Computed values

## InGaTe2 (P-6m2), biaxial ε∥ = +1.6%, (0001) plane
r²SCANh results
calculated minimum direct energy gap: 0.828 eV